Relaxed structures from a DFT study of these cases:
- (ethylcyclopentadienyl)(pyrrolyl)ruthenium adsorbed on a full inhibitor layer of butanethiol (bound by BuSH → C4H9S* + ½ H2; 5.6 per nm²) on bare TiN(100)
- the reaction Ru(EtCp)(NC4H4) → C11H12NRu* + H* (by C-H scission, on the surface's metal atoms; Ru(EtCp)(NC4H4) = (ethylcyclopentadienyl)(pyrrolyl)ruthenium) at a full inhibitor layer of butanethiol (bound by BuSH → C4H9S* + ½ H2; 5.6 per nm²) on bare TiN(100)
- the reaction Ru(EtCp)(NC4H4) → Ru(EtCp)* + NC4H4* (Ru(EtCp)(NC4H4) = (ethylcyclopentadienyl)(pyrrolyl)ruthenium) at a full inhibitor layer of butanethiol (bound by BuSH → C4H9S* + ½ H2; 5.6 per nm²) on bare TiN(100)
- the reaction [C4H9S]* + Ru(EtCp)(NC4H4) → EtCp* + [C4H9S]Ru(NC4H4) (Ru(EtCp)(NC4H4) = (ethylcyclopentadienyl)(pyrrolyl)ruthenium) at a full inhibitor layer of butanethiol (bound by BuSH → C4H9S* + ½ H2; 5.6 per nm²) on bare TiN(100)
- (ethylcyclopentadienyl)(pyrrolyl)ruthenium adsorbed on a full inhibitor layer of butanethiol (bound by BuSH → C4H9S* + ½ H2; 5.6 per nm²), less one molecule per cell, on bare TiN(100)
- the reaction Ru(EtCp)(NC4H4) → Ru(EtCp)* + NC4H4* (Ru(EtCp)(NC4H4) = (ethylcyclopentadienyl)(pyrrolyl)ruthenium) at a full inhibitor layer of butanethiol (bound by BuSH → C4H9S* + ½ H2; 5.6 per nm²), less one molecule per cell, on bare TiN(100)
- the reaction Ru(EtCp)(NC4H4) → C11H12NRu* + H* (by C-H scission, on the surface's metal atoms; Ru(EtCp)(NC4H4) = (ethylcyclopentadienyl)(pyrrolyl)ruthenium) at a full inhibitor layer of butanethiol (bound by BuSH → C4H9S* + ½ H2; 5.6 per nm²), less one molecule per cell, on bare TiN(100)
- the reaction [C4H9S]* + Ru(EtCp)(NC4H4) → EtCp* + [C4H9S]Ru(NC4H4) (Ru(EtCp)(NC4H4) = (ethylcyclopentadienyl)(pyrrolyl)ruthenium) at a full inhibitor layer of butanethiol (bound by BuSH → C4H9S* + ½ H2; 5.6 per nm²), less one molecule per cell, on bare TiN(100)

They can include metastable forms and reference structures, such as a clean host or a free molecule. Learned potentials proposed many of the starting structures, and made any amorphous part.

A slab (C47H94N81RuS9Ti80), relaxed in r2SCAN+rVV10 with the first 80 atoms held:
312
Lattice="13.3585 0 0 0 13.3585 0 0 0 32.5" pbc="T T F"
N 0 0 6
N 6.679 0 6
Ti 4.676 0.668 6
Ti 11.355 0.668 6
N 2.672 1.336 6
N 9.351 1.336 6
Ti 0.668 2.004 6
Ti 7.347 2.004 6
N 5.343 2.672 6
N 12.023 2.672 6
Ti 3.34 3.34 6
Ti 10.019 3.34 6
N 1.336 4.008 6
N 8.015 4.008 6
Ti 6.011 4.676 6
Ti 12.691 4.676 6
N 4.008 5.343 6
N 10.687 5.343 6
Ti 2.004 6.011 6
Ti 8.683 6.011 6
N 0 6.679 6
N 6.679 6.679 6
Ti 4.676 7.347 6
Ti 11.355 7.347 6
N 2.672 8.015 6
N 9.351 8.015 6
Ti 0.668 8.683 6
Ti 7.347 8.683 6
N 5.343 9.351 6
N 12.023 9.351 6
Ti 3.34 10.019 6
Ti 10.019 10.019 6
N 1.336 10.687 6
N 8.015 10.687 6
Ti 6.011 11.355 6
Ti 12.691 11.355 6
N 4.008 12.023 6
N 10.687 12.023 6
Ti 2.004 12.691 6
Ti 8.683 12.691 6
Ti 0 0 8.112
Ti 6.679 0 8.112
N 4.676 0.668 8.112
N 11.355 0.668 8.112
Ti 2.672 1.336 8.112
Ti 9.351 1.336 8.112
N 0.668 2.004 8.112
N 7.347 2.004 8.112
Ti 5.343 2.672 8.112
Ti 12.023 2.672 8.112
N 3.34 3.34 8.112
N 10.019 3.34 8.112
Ti 1.336 4.008 8.112
Ti 8.015 4.008 8.112
N 6.011 4.676 8.112
N 12.691 4.676 8.112
Ti 4.008 5.343 8.112
Ti 10.687 5.343 8.112
N 2.004 6.011 8.112
N 8.683 6.011 8.112
Ti 0 6.679 8.112
Ti 6.679 6.679 8.112
N 4.676 7.347 8.112
N 11.355 7.347 8.112
Ti 2.672 8.015 8.112
Ti 9.351 8.015 8.112
N 0.668 8.683 8.112
N 7.347 8.683 8.112
Ti 5.343 9.351 8.112
Ti 12.023 9.351 8.112
N 3.34 10.019 8.112
N 10.019 10.019 8.112
Ti 1.336 10.687 8.112
Ti 8.015 10.687 8.112
N 6.011 11.355 8.112
N 12.691 11.355 8.112
Ti 4.008 12.023 8.112
Ti 10.687 12.023 8.112
N 2.004 12.691 8.112
N 8.683 12.691 8.112
Ti 4.695 0.655 10.212
Ti 11.373 0.672 10.218
N 2.678 1.336 10.233
Ti 0.652 1.996 10.207
Ti 7.363 2.022 10.241
Ti 10.022 3.321 10.246
Ti 5.997 4.662 10.244
Ti 12.7 4.685 10.221
N 10.681 5.347 10.24
Ti 1.982 6.005 10.238
Ti 8.664 6.025 10.211
Ti 4.682 7.335 10.24
Ti 11.337 7.373 10.22
Ti 0.678 8.69 10.222
Ti 7.329 8.678 10.236
Ti 3.332 10 10.231
Ti 10.023 10.034 10.221
Ti 12.676 11.345 10.23
Ti 6.028 11.357 10.222
Ti 2.018 12.666 10.201
Ti 8.675 12.7 10.244
N 6.686 0.012 10.268
N 9.361 1.331 10.279
N 5.342 2.666 10.273
N 12.026 2.68 10.261
Ti 3.339 3.361 10.254
N 1.329 4.001 10.273
N 8.016 4.015 10.277
N 3.994 5.346 10.281
N 6.672 6.669 10.274
N 13.343 6.692 10.264
N 2.673 7.999 10.272
N 9.337 8.032 10.262
N 5.336 9.352 10.27
N 12.024 9.351 10.264
N 1.331 10.686 10.263
N 8.02 10.684 10.27
N 4.019 12.004 10.256
N 10.683 12.036 10.269
N 0.011 13.341 10.26
N 4.622 0.619 12.244
N 11.445 0.694 12.25
Ti 2.692 1.333 12.212
N 0.713 1.934 12.237
Ti 10.678 5.348 12.222
N 8.725 6.055 12.241
N 2.079 12.698 12.22
N 7.421 2.039 12.297
N 5.94 4.64 12.31
N 12.651 4.744 12.287
N 1.906 5.98 12.291
N 11.277 7.341 12.279
N 4.725 7.371 12.279
N 0.718 8.71 12.26
N 7.278 8.653 12.297
N 3.274 9.98 12.292
N 10.075 10.058 12.255
N 12.631 11.33 12.299
N 6.072 11.385 12.257
N 8.62 12.668 12.299
Ti 6.668 0.039 12.369
Ti 9.391 1.335 12.39
Ti 5.346 2.666 12.384
Ti 12.064 2.667 12.374
N 3.325 3.327 12.443
N 10.037 3.347 12.419
Ti 1.277 3.999 12.366
Ti 8.022 4.025 12.393
Ti 3.97 5.335 12.399
Ti 6.692 6.645 12.381
Ti 13.324 6.723 12.363
Ti 2.684 7.982 12.372
Ti 9.328 8.06 12.369
Ti 12.031 9.341 12.374
Ti 5.336 9.366 12.38
Ti 1.332 10.708 12.37
Ti 8.025 10.68 12.375
Ti 4.032 11.978 12.355
Ti 10.682 12.055 12.379
Ti 0.034 13.318 12.365
S 10.281 0.12 14.504
S 6.057 1.459 14.523
S 13.336 3.003 14.524
S 7.666 5.415 14.547
S 3.556 6.696 14.532
S 12.921 8.181 14.536
S 8.929 9.488 14.518
S 4.927 10.778 14.518
S 0.982 12.185 14.489
H 3.896 0.406 14.714
H 12.115 5.025 14.928
H 10.379 3.331 15.146
H 1.332 5.935 15.086
H 8.068 12.716 15.111
H 5.524 4.542 15.206
H 6.757 8.675 15.197
H 2.75 9.938 15.153
H 12.158 11.465 15.223
H 10.72 7.465 15.263
C 4.585 0.891 15.42
H 3.531 2.768 15.463
C 12.332 4.134 15.529
C 2.272 6.027 15.64
C 6.462 4.737 15.736
C 7.715 8.834 15.705
C 3.7 10.095 15.677
C 13.121 11.635 15.717
C 8.995 12.924 15.658
C 11.686 7.622 15.756
H 2.582 5.022 15.939
C 11.047 3.461 16.003
H 8.079 7.853 16.022
H 4.066 9.111 15.981
H 4.908 0.104 16.106
H 6.85 3.772 16.073
H 12.027 6.66 16.141
H 0.108 10.671 16.097
H 9.33 11.978 16.091
H 8.441 1.551 16.241
C 3.878 2.005 16.174
H 2.007 0.963 16.28
H 11.289 2.451 16.35
H 12.644 0.251 16.418
H 12.95 4.45 16.373
H 5.864 6.635 16.541
H 1.711 7.898 16.518
H 11.13 9.546 16.541
H 7.122 10.717 16.553
H 3.031 11.934 16.557
C 8.765 0.623 16.726
H 4.588 2.501 16.843
H 10.126 5.245 16.809
C 12.988 12.657 16.837
C 6.226 5.671 16.913
C 2.106 6.933 16.854
C 11.558 8.608 16.907
C 7.548 9.768 16.896
C 3.51 11.006 16.882
C 2.694 1.465 16.969
H 1.546 3.29 17.044
C 10.329 4.214 17.121
H 9.712 0.846 17.23
H 6.815 13.243 17.244
H 9.348 3.751 17.275
H 3.093 7.129 17.284
H 12.56 8.842 17.287
H 8.535 9.999 17.315
H 4.493 11.28 17.286
H 0.618 12.844 17.27
H 4.28 4.887 17.368
H 7.177 5.857 17.427
H 0.2 6.188 17.511
H 11.054 11.992 17.504
H 5.674 8.958 17.571
H 1.7 10.076 17.58
H 3.055 0.699 17.665
C 1.944 2.543 17.734
H 9.703 7.843 17.671
C 7.728 0.205 17.76
C 5.214 5.095 17.901
C 1.199 6.347 17.93
C 12.042 12.191 17.936
C 10.711 8.054 18.047
C 6.667 9.169 17.986
C 2.682 10.351 17.982
H 7.006 2.199 18.19
H 1.57 5.358 18.219
H 1.098 2.127 18.288
H 5.579 4.13 18.271
H 7.074 8.199 18.294
H 3.159 9.411 18.28
H 12.397 11.234 18.335
H 8.093 12.686 18.308
H 2.599 3.054 18.447
C 11.094 4.189 18.437
H 12.045 4.727 18.375
H 11.126 7.092 18.372
H 11.559 0.807 18.691
C 7.408 1.336 18.727
H 11.323 3.157 18.722
H 4.604 6.999 18.754
H 0.687 8.215 18.915
H 6.117 11.047 18.927
H 1.993 12.173 18.941
H 10.187 9.957 18.96
C 4.94 6.013 19.085
C 11.916 13.203 19.066
H 10.509 4.624 19.247
H 8.935 6.468 19.226
C 1.09 7.23 19.166
C 10.636 9 19.239
C 6.535 10.075 19.201
C 2.508 11.245 19.202
H 8.306 1.678 19.25
H 12.883 0.018 19.547
H 6.673 1.037 19.478
H 2.069 7.384 19.626
H 11.637 9.212 19.625
H 3.477 11.514 19.63
H 4.168 5.598 19.738
H 5.84 6.161 19.682
H 7.512 10.26 19.658
H 11.216 12.866 19.833
H 0.435 6.781 19.916
H 5.885 9.633 19.961
H 1.924 10.749 19.981
C 8.436 6.171 20.135
H 10.052 8.57 20.056
N 8.214 4.833 20.405
H 12.022 4.696 21.05
H 11.577 2.312 21.158
H 9.837 2.599 21.16
C 7.886 7.002 21.153
H 7.889 8.08 21.182
C 7.534 4.802 21.606
H 11.862 7.324 21.6
C 10.665 2.196 21.747
H 10.506 1.127 21.894
C 11.557 5.13 21.922
H 7.216 3.862 22.031
Ru 9.46 5.716 21.987
C 7.304 6.117 22.105
C 11.469 6.523 22.209
C 10.898 4.402 22.967
H 6.783 6.385 23.01
C 10.774 2.916 23.087
C 10.749 6.674 23.434
H 11.642 2.534 23.639
H 9.899 2.692 23.704
C 10.408 5.367 23.903
H 10.511 7.607 23.921
H 9.855 5.14 24.802

A slab (C47H94N81RuS9Ti80), relaxed in r2SCAN+rVV10 with the first 80 atoms held:
312
Lattice="13.3585 0 0 0 13.3585 0 0 0 32.5" pbc="T T F"
N 0 0 6
N 6.679 0 6
Ti 4.676 0.668 6
Ti 11.355 0.668 6
N 2.672 1.336 6
N 9.351 1.336 6
Ti 0.668 2.004 6
Ti 7.347 2.004 6
N 5.343 2.672 6
N 12.023 2.672 6
Ti 3.34 3.34 6
Ti 10.019 3.34 6
N 1.336 4.008 6
N 8.015 4.008 6
Ti 6.011 4.676 6
Ti 12.691 4.676 6
N 4.008 5.343 6
N 10.687 5.343 6
Ti 2.004 6.011 6
Ti 8.683 6.011 6
N 0 6.679 6
N 6.679 6.679 6
Ti 4.676 7.347 6
Ti 11.355 7.347 6
N 2.672 8.015 6
N 9.351 8.015 6
Ti 0.668 8.683 6
Ti 7.347 8.683 6
N 5.343 9.351 6
N 12.023 9.351 6
Ti 3.34 10.019 6
Ti 10.019 10.019 6
N 1.336 10.687 6
N 8.015 10.687 6
Ti 6.011 11.355 6
Ti 12.691 11.355 6
N 4.008 12.023 6
N 10.687 12.023 6
Ti 2.004 12.691 6
Ti 8.683 12.691 6
Ti 0 0 8.112
Ti 6.679 0 8.112
N 4.676 0.668 8.112
N 11.355 0.668 8.112
Ti 2.672 1.336 8.112
Ti 9.351 1.336 8.112
N 0.668 2.004 8.112
N 7.347 2.004 8.112
Ti 5.343 2.672 8.112
Ti 12.023 2.672 8.112
N 3.34 3.34 8.112
N 10.019 3.34 8.112
Ti 1.336 4.008 8.112
Ti 8.015 4.008 8.112
N 6.011 4.676 8.112
N 12.691 4.676 8.112
Ti 4.008 5.343 8.112
Ti 10.687 5.343 8.112
N 2.004 6.011 8.112
N 8.683 6.011 8.112
Ti 0 6.679 8.112
Ti 6.679 6.679 8.112
N 4.676 7.347 8.112
N 11.355 7.347 8.112
Ti 2.672 8.015 8.112
Ti 9.351 8.015 8.112
N 0.668 8.683 8.112
N 7.347 8.683 8.112
Ti 5.343 9.351 8.112
Ti 12.023 9.351 8.112
N 3.34 10.019 8.112
N 10.019 10.019 8.112
Ti 1.336 10.687 8.112
Ti 8.015 10.687 8.112
N 6.011 11.355 8.112
N 12.691 11.355 8.112
Ti 4.008 12.023 8.112
Ti 10.687 12.023 8.112
N 2.004 12.691 8.112
N 8.683 12.691 8.112
Ti 4.695 0.654 10.212
Ti 11.374 0.672 10.219
N 2.678 1.336 10.233
Ti 0.653 1.996 10.207
Ti 7.363 2.023 10.241
Ti 10.022 3.321 10.246
Ti 5.997 4.662 10.244
Ti 12.7 4.685 10.221
N 10.681 5.346 10.24
Ti 1.981 6.004 10.238
Ti 8.664 6.025 10.211
Ti 4.682 7.335 10.24
Ti 11.337 7.373 10.22
Ti 0.678 8.69 10.223
Ti 7.329 8.678 10.236
Ti 3.332 10 10.231
Ti 10.024 10.034 10.221
Ti 12.676 11.345 10.23
Ti 6.028 11.357 10.223
Ti 2.019 12.666 10.202
Ti 8.675 12.7 10.244
N 6.686 0.012 10.268
N 9.362 1.331 10.279
N 5.343 2.666 10.273
N 12.026 2.68 10.26
Ti 3.339 3.361 10.255
N 1.329 4 10.273
N 8.016 4.015 10.277
N 3.993 5.346 10.281
N 6.672 6.669 10.274
N 13.343 6.692 10.265
N 2.673 7.998 10.273
N 9.337 8.032 10.262
N 5.336 9.352 10.27
N 12.025 9.351 10.264
N 1.331 10.686 10.264
N 8.02 10.683 10.27
N 4.02 12.004 10.257
N 10.683 12.037 10.269
N 0.012 13.341 10.26
N 4.623 0.619 12.245
N 11.445 0.693 12.249
Ti 2.692 1.333 12.212
N 0.714 1.933 12.236
Ti 10.678 5.348 12.222
N 8.725 6.055 12.241
N 2.079 12.698 12.221
N 7.42 2.039 12.297
N 5.94 4.64 12.309
N 12.651 4.743 12.287
N 1.906 5.98 12.29
N 11.277 7.341 12.278
N 4.725 7.371 12.279
N 0.718 8.71 12.26
N 7.278 8.653 12.296
N 3.274 9.98 12.293
N 10.075 10.059 12.253
N 12.631 11.33 12.298
N 6.072 11.385 12.256
N 8.62 12.668 12.298
Ti 6.668 0.039 12.368
Ti 9.391 1.336 12.389
Ti 5.346 2.665 12.384
Ti 12.065 2.666 12.372
N 3.324 3.327 12.443
N 10.037 3.347 12.419
Ti 1.277 3.998 12.365
Ti 8.022 4.026 12.393
Ti 3.97 5.335 12.399
Ti 6.692 6.646 12.382
Ti 13.324 6.724 12.364
Ti 2.684 7.982 12.372
Ti 9.329 8.06 12.37
Ti 12.031 9.341 12.376
Ti 5.337 9.366 12.381
Ti 1.332 10.707 12.371
Ti 8.025 10.68 12.376
Ti 4.033 11.977 12.356
Ti 10.682 12.056 12.378
Ti 0.036 13.317 12.366
S 10.279 0.123 14.504
S 6.059 1.462 14.525
S 13.336 3 14.523
S 7.669 5.418 14.545
S 3.553 6.694 14.531
S 12.915 8.186 14.537
S 8.935 9.489 14.514
S 4.933 10.775 14.519
S 0.979 12.181 14.493
H 3.902 0.402 14.72
H 12.096 5.015 14.9
H 10.398 3.275 15.148
H 1.326 5.936 15.076
H 8.063 12.725 15.108
H 5.528 4.55 15.213
H 6.772 8.666 15.208
H 2.759 9.934 15.161
H 12.151 11.473 15.226
H 10.716 7.461 15.262
C 4.589 0.893 15.424
H 3.513 2.758 15.455
C 12.327 4.136 15.515
C 2.264 6.026 15.634
C 6.467 4.747 15.74
C 7.732 8.83 15.71
C 3.711 10.091 15.682
C 13.114 11.635 15.72
C 8.991 12.924 15.655
C 11.681 7.622 15.756
H 2.572 5.02 15.933
C 11.051 3.462 16.006
H 8.106 7.852 16.025
H 4.079 9.108 15.984
H 4.915 0.111 16.114
H 6.854 3.782 16.08
H 12.027 6.66 16.135
H 0.094 10.668 16.099
H 9.323 11.975 16.082
C 3.877 2.009 16.172
H 2.026 0.936 16.314
H 8.445 1.549 16.253
H 12.946 4.477 16.35
H 12.667 0.259 16.417
H 11.304 2.475 16.41
H 5.873 6.651 16.531
H 1.703 7.897 16.512
H 11.09 9.528 16.56
H 7.135 10.708 16.567
H 3.057 11.935 16.563
C 8.768 0.617 16.73
H 10.148 5.295 16.709
H 4.587 2.523 16.826
C 2.096 6.932 16.847
C 12.989 12.659 16.84
C 6.235 5.69 16.912
C 11.544 8.598 16.916
C 7.571 9.761 16.903
C 3.525 11.001 16.887
C 2.709 1.464 16.987
H 1.519 3.262 17.035
C 10.309 4.273 17.066
H 9.719 0.834 17.231
H 9.307 3.846 17.192
H 3.082 7.126 17.278
H 12.547 8.856 17.281
H 8.562 9.995 17.312
H 4.509 11.264 17.296
H 0.619 12.828 17.281
H 6.809 13.267 17.257
H 4.285 4.911 17.364
H 7.183 5.884 17.428
H 0.184 6.202 17.508
H 11.037 12.035 17.493
H 5.714 8.928 17.595
H 1.7 10.096 17.578
H 3.091 0.717 17.695
C 1.947 2.544 17.737
H 9.726 7.748 17.723
C 7.736 0.194 17.767
C 5.216 5.126 17.899
C 1.187 6.346 17.922
C 12.024 12.216 17.932
C 6.708 9.15 18.001
C 2.685 10.354 17.982
C 10.731 8.015 18.067
H 1.551 5.351 18.202
H 1.122 2.122 18.317
H 7.074 2.195 18.258
H 5.574 4.163 18.283
H 12.06 4.625 18.316
H 7.136 8.189 18.308
H 3.147 9.405 18.277
H 12.355 11.256 18.342
H 8.089 12.655 18.288
H 2.601 3.088 18.425
C 11.024 4.284 18.409
H 11.189 7.074 18.393
H 11.595 0.854 18.663
H 4.587 7.036 18.72
C 7.457 1.306 18.769
H 11.052 3.278 18.84
H 0.694 8.209 18.925
H 6.144 11.025 18.945
H 2.031 12.186 18.947
H 10.153 9.903 18.979
H 10.527 4.943 19.121
C 4.934 6.06 19.069
C 11.911 13.241 19.053
C 1.094 7.221 19.165
C 6.574 10.058 19.216
C 2.523 11.245 19.206
H 8.374 1.593 19.292
C 10.631 8.959 19.256
H 12.875 0.027 19.55
H 6.721 1.008 19.519
H 8.415 4.136 19.641
H 2.079 7.366 19.618
H 11.624 9.203 19.647
H 3.495 11.49 19.642
H 4.166 5.648 19.73
H 5.832 6.229 19.661
H 7.552 10.251 19.667
H 11.187 12.933 19.811
H 0.444 6.768 19.917
H 5.933 9.61 19.98
H 1.923 10.757 19.979
N 8.391 6.24 20.057
H 10.053 8.503 20.062
C 8.134 4.91 20.34
H 11.913 4.471 20.989
C 7.872 6.955 21.123
H 7.912 8.034 21.131
H 11.402 2.139 21.288
H 9.662 2.421 21.321
H 11.863 7.139 21.345
C 7.446 4.767 21.578
C 11.483 4.985 21.834
C 10.51 2.07 21.913
Ru 9.42 5.675 21.907
H 7.109 3.846 22.028
C 11.462 6.402 22.024
H 10.356 1.017 22.15
C 7.277 6.089 22.085
C 10.82 4.366 22.942
H 6.786 6.38 23
C 10.65 2.9 23.184
C 10.793 6.673 23.255
H 10.609 7.648 23.678
H 11.514 2.541 23.758
H 9.777 2.752 23.825
C 10.39 5.42 23.815
H 9.854 5.281 24.743
